We ran ωB97M-V//r²SCAN+rVV10 on the reaction Mo(CO)6 → Mo(CO)5* + CO on Si(110), with one H on each top Si atom (1.25 nm² cell) (remark: r2SCAN+rVV10 missed its lab check on barriers) and found that its energy barrier with respect to the adsorbed state is 1.40 eV and its E_TS relative to the separated reactants is 1.01 eV.
When the reaction C3H7O* → C3H6O + H* at a full inhibitor layer of isopropanol (bound by iPrOH → C3H7O* + ½ H2; 3.4 per nm²) on bare Cu(111) (1.48 nm² cell) is calculated with optB88-vdW//r²SCAN+rVV10 (remark: r2SCAN+rVV10 missed its lab check on layers' densities and losses), the activation energy is 1.17 eV, the reaction energy to the adsorbed products is 0.51 eV, the reaction energy to the separated products is 1.04 eV and the gaseous product desorption energy is 0.53 eV.
When the reaction C11H19O2* + H2 → Hthd + H* at a full inhibitor layer of 2,2,6,6-tetramethyl-3,5-heptanedione (enol) (bound by Hthd → C11H19O2* + ½ H2; 1.9 per nm²) on bare (0001) face of ruthenium (1.57 nm² cell) is calculated with optB88-vdW//r²SCAN+rVV10 (remark: r2SCAN+rVV10 missed its lab check on layers' densities and losses; a barrierless path may exist), the energy barrier with respect to the adsorbed state is 0.70 eV, the E_TS relative to the separated reactants is 0.29 eV and the largest barrier from any local minimum along the path is 0.75 eV.
We ran rev-vdW-DF2//r²SCAN+rVV10 on the reaction Ru(tmm)(CO)3 → RuC7H6O3* (in which its C bonds to the surface's O; Ru(tmm)(CO)3 = tricarbonyl(trimethylenemethane)ruthenium) on bare amorphous Al2O3 (1.11 nm² cell) (remark: r2SCAN+rVV10 missed its lab check on barriers; one patch of a glass that a learned potential made; the adsorbed molecule has a nearly broken bond) and found that its energy barrier with respect to the adsorbed state is 0.66 eV.
When the reaction O-H* + Hf(OiPr)4 → O-Hf(OiPr)3* + iPrOH (Hf(OiPr)4 = tetraisopropoxohafnium) on amorphous HfO2 with 6.7 OH per nm² (2.39 nm² cell) is calculated with optB88-vdW//r²SCAN+rVV10 (remark: r2SCAN+rVV10 missed its lab check on barriers; one patch of a glass that a learned potential made), the energy barrier with respect to the adsorbed state is 0.77 eV and the E_TS relative to the separated reactants is -2.59 eV.
When the reaction [C8H17O3P]H* + MoCl5 → [C8H17O3P]MoCl4* + HCl at a full inhibitor layer of octylphosphonic acid (bound by OctPO3H2 → PC8H18O3* + ½ H2; 5.0 per nm²) on clean TiN(100) (1.78 nm² cell) is calculated with rev-vdW-DF2//r²SCAN+rVV10 (remark: not checked against measurements; a higher saddle may lie on the way; the adsorbed precursor is ionized, so this holds only at about one per cell), the energy barrier with respect to the adsorbed state is 1.83 eV.
When the reaction C2H5O* + H2O → EtOH + OH* at a full inhibitor layer of ethanol (bound by EtOH + OH* → C2H5O* + H2O; 3.4 per nm²) on amorphous WO₃ with 4.1 OH/nm² (model of the native oxide on W) (1.46 nm² cell) is calculated with HSE06-D3(BJ)//r²SCAN+rVV10 (remark: r2SCAN+rVV10 missed its lab check on layers' densities and losses; a lower path may exist; one patch of a glass that a learned potential made), the energy barrier with respect to the adsorbed state is 1.76 eV and the E_TS relative to the separated reactants is 1.27 eV.
When the reaction Cl* + Hf(NEtMe)4 → NEtMe* + HfCl(NEtMe)3 (Hf(NEtMe)4 = tetrakis(ethylmethylamido)hafnium) on α-cristobalite SiO₂(101) surface with 4.9 Cl atoms per nm² (1.63 nm² cell) is calculated with rev-vdW-DF2//r²SCAN+rVV10 (remark: r2SCAN+rVV10 missed its lab check on barriers; a lower path may exist), the energy barrier with respect to the adsorbed state is 0.97 eV and the E_TS relative to the separated reactants is 0.33 eV.
When the reaction Ru(dmpd)2 → Ru(dmpd)* + dmpd* (Ru(dmpd)2 = bis(2,4-dimethylpentadienyl)ruthenium) on bare (111) face of platinum (1.07 nm² cell) is calculated with r²SCAN+rVV10 (remark: this method missed its lab check on barriers; a higher saddle may lie on the way; an unconfirmed saddle; its electronic state is in doubt; the adsorbed molecule has a nearly broken bond), the energy barrier with respect to the adsorbed state is 1.89 eV.
We ran ωB97M-V//r²SCAN+rVV10 on the reaction Ge-H* + Hf(NMe2)4 → Ge-Hf(NMe2)3* + HNMe2 (Hf(NMe2)4 = tetrakis(dimethylamido)hafnium) on Si₀.₅Ge₀.₅(100) whose mixed Si-Ge dimers bear OH on Si and H on Ge, on alternating sides of the row (1.22 nm² cell) (remark: r2SCAN+rVV10 missed its lab check on barriers; one random arrangement of the alloy) and found that its energy barrier with respect to the adsorbed state is 0.90 eV and its E_TS relative to the separated reactants is -0.32 eV.
When the reaction C11H19O2* + H2O → Hthd + OH* at a full inhibitor layer of 2,2,6,6-tetramethyl-3,5-heptanedione (enol) (bound by Hthd + NH2* → C11H19O2* + NH3; 1.7 per nm²) on non-crystalline Si₃N₄ with 4.3 surface NH₂ and 4.3 surface NH per square nanometer (1.16 nm² cell) is calculated with HSE06-D3(BJ)//r²SCAN+rVV10 (remark: r2SCAN+rVV10 missed its lab check on layers' densities and losses; crowded by its periodic images; its edge-sharing tetrahedra may be unusually reactive; one patch of a glass that a learned potential made; the slab has a lower form), the energy barrier with respect to the adsorbed state is 0.93 eV.
We ran rev-vdW-DF2//r²SCAN+rVV10 on the reaction Ru(cymene)(chd) → Ru(cymene)* + chd (Ru(cymene)(chd) = (1,3-cyclohexadiene)(p-cymene)ruthenium) on wurtzite CoO(0001) with 5.7 bridging OH per nm² (a model of cobalt's native oxide) (1.40 nm² cell) (remark: r2SCAN+rVV10 missed its lab check on barriers; a higher saddle may lie on the way; a lower path may exist; the saddle covers only part of the step; this method nearly closes the oxide's gap) and found that its energy barrier with respect to the adsorbed state is 1.81 eV and its E_TS relative to the separated reactants is 0.86 eV.
When the reaction MoCl5 → MoCl4* + Cl* at a full inhibitor layer of butanethiol (bound by BuSH → C4H9S* + ½ H2; 5.3 per nm²) on W(110), with half a layer of O in threefold hollows (2×1) (1.70 nm² cell) is calculated with rev-vdW-DF2//r²SCAN+rVV10 (remark: not checked against measurements; a higher saddle may lie on the way; an inhibitor lifts off the surface, over an unknown barrier; an unconfirmed saddle; includes a rearrangement of the surface; the adsorbed precursor is ionized, so this holds only at about one per cell; the inhibitors move aside, over an unknown barrier), the energy barrier with respect to the adsorbed state is 2.29 eV.
We ran r²SCAN+rVV10 on the reaction Ru(C5H5)* + H2 → RuH(C5H5)* + H* (with that H on an atom that held the fragment) on amorphous Ta2O5 with 4.7 OH per nm², carrying the product of O-H* + RuCp2 → O-Ru(C5H5)* + CpH (1.27 nm² cell) (remark: not checked against measurements; a bond of the adsorbed molecule is much longer than in the gas; one patch of a glass that a learned potential made; the adsorbed and transition states count from slightly different forms of the surface; the slab has a lower form) and found that its energy barrier with respect to the adsorbed state is 1.23 eV.
We ran r²SCAN+rVV10 on the reaction C8H10N* + H2 → PhNMe2 + H* at a full inhibitor layer of N,N-dimethylaniline (bound by PhNMe2 → C8H10N* + ½ H2; 2.0 per nm²) on bare Mo(110) (1.54 nm² cell) (remark: this method missed its lab check on layers' densities and losses) and found that its energy barrier with respect to the adsorbed state is 0.49 eV, its E_TS relative to the separated reactants is 0.43 eV, its largest barrier from any local minimum along the path is 1.86 eV, its ΔE_rxn (separated reactants → adsorbed products) is -0.57 eV, its reaction energy including product desorption, relative to the separated reactants is 2.26 eV and its gaseous product desorption energy is 2.83 eV.
When the reaction B2H6 → B2H5* + H* (with further changes of bonds) on Ge(100)-(2×1):H with one H per dimer atom (1.28 nm² cell) is calculated with HSE06-D3(BJ)//r²SCAN+rVV10 (remark: r2SCAN+rVV10 missed its lab check on barriers; a lower path may exist), the energy barrier with respect to the adsorbed state is 3.09 eV and the E_TS relative to the separated reactants is 2.81 eV.
We ran rev-vdW-DF2//r²SCAN+rVV10 on the reaction C6H11* + H2O → C6H12O + H* at a full inhibitor layer of 3-hexyne (bound by hexyne + H* → C6H11*; 2.7 per nm²) on amorphous MoO₃ with 4.1 × 10¹⁴ OH/cm² (model of Mo native oxide) (1.46 nm² cell) (remark: r2SCAN+rVV10 missed its lab check on layers' densities and losses; a higher saddle may lie on the way; an unconfirmed saddle; one patch of a glass that a learned potential made) and found that its energy barrier with respect to the adsorbed state is 1.84 eV and its E_TS relative to the separated reactants is 1.03 eV.
We ran optB88-vdW//r²SCAN+rVV10 on the reaction RuCp2 → C10H9Ru* + H* (by C-H scission; RuCp2 = bis(cyclopentadienyl)ruthenium) on bare (0001) face of cobalt (0.84 nm² cell) (remark: r2SCAN+rVV10 missed its lab check on barriers; a higher saddle may lie on the way; crowded by its periodic images; the adsorbed molecule has a nearly broken bond) and found that its energy barrier with respect to the adsorbed state is 0.81 eV.
When the reaction O-H* + RuCp2 → O-Ru(C5H5)* + CpH (RuCp2 = bis(cyclopentadienyl)ruthenium) on wurtzite ZnO(0001) surface hydroxylated with 5.6 OH/nm² at bridging sites (1.08 nm² cell) is calculated with r²SCAN+rVV10 (remark: this method missed its lab check on barriers; the polar slab has an unscreened field), the energy barrier with respect to the adsorbed state is 1.81 eV and the E_TS relative to the separated reactants is 1.00 eV.
We ran ωB97M-V//r²SCAN+rVV10 on the reaction Mo(NtBu)2(NMe2)* + H2 → MoH(NtBu)2* + HNMe2 (with further changes of bonds) on non-crystalline TiO₂ with 4.1 OH groups per square nanometre and Mo(=NtBu)2(NMe2) grafted onto O by dimethylamine elimination between Mo(=NtBu)2(NMe2)2 and a surface O-H group (1.46 nm² cell) (remark: not checked against measurements; one patch of a glass that a learned potential made; other bonds change too; the precursor's own reaction is doubtful) and found that its energy barrier with respect to the adsorbed state is 0.44 eV, its E_TS relative to the separated reactants is 0.21 eV, its ΔE_rxn (separated reactants → adsorbed products) is -1.01 eV, its reaction energy including product desorption, relative to the separated reactants is 0.12 eV and its gaseous product desorption energy is 1.12 eV.